Computed values

Crystal; Case; Theory; Remark; (0/-1) charge transition level above the VBM of monolayer MoS2 [eV]
•O≡Hf3 center near the interface of a-HfO2 with single-layer MoS2; 1.5 Å deep in a-HfO2, measured from interface 2; HISS; "one site in one model; a metastable level in HSE06; the same calculation in HSE06 missed its lab check"; 0.40